Computed values

Calculations on Cu9S5 [R-3m] (r2SCAN structure) with r2SCAN + Boltzmann transport with a constant mean free path (remark: this method missed its lab check; so anisotropic that a polycrystal's value can lie far from the mean) yield an ordinary Hall coefficient for B ∥ a and ω_cτ ≪ 1 at 295 K (R_H < 0 for electrons) of 11.4 ×10⁻¹⁰ m³/C, a low-field ordinary Hall coefficient R_H at 295 K for B ∥ c of 13.8 ×10⁻¹⁰ m³/C and a directionally averaged low-field Hall coefficient R_0 at T = 295 K of 12.2 ×10⁻¹⁰ m³/C.
With LAK + Boltzmann transport with a constant relaxation time, we obtain for Heusler GaNi2Sc (r2SCAN-relaxed structure) (remark: the same calculation in r2SCAN missed its lab check on Hall coefficients for a constant mean free path) a low-field ordinary Hall constant at 295 K (positive if hole-like) of 1.09 ×10⁻¹⁰ m³/C.
Calculations on IrLi [#187] (r2SCAN-relaxed structure) with r2SCAN + Boltzmann transport with a constant mean free path (remark: this method missed its lab check; so anisotropic that a polycrystal's value can lie far from the mean; numerically unsure, as it hardly conducts in one direction) yield an ordinary Hall coefficient for B ∥ a and ω_cτ ≪ 1 at 295 K (R_H < 0 for electrons) of 1.41 ×10⁻¹⁰ m³/C, a low-field ordinary Hall coefficient R_H at 295 K for B ∥ c of 1.15 ×10⁻¹⁰ m³/C and a directionally averaged low-field Hall coefficient R_0 at T = 295 K of 1.32 ×10⁻¹⁰ m³/C.
With HSE06 + Boltzmann transport with a constant relaxation time, we obtain for InRhLa [#189] (r2SCAN-relaxed structure) (remark: the same calculation in r2SCAN missed its lab check on Hall coefficients for a constant mean free path; a component's sign depends on the scattering that is assumed) an ordinary Hall coefficient for B ∥ a and ω_cτ ≪ 1 at 295 K (R_H < 0 for electrons) of -3.00 ×10⁻¹⁰ m³/C, a low-field ordinary Hall coefficient R_H at 295 K for B ∥ c of -6.71 ×10⁻¹⁰ m³/C and a directionally averaged low-field Hall coefficient R_0 at T = 295 K of -4.24 ×10⁻¹⁰ m³/C.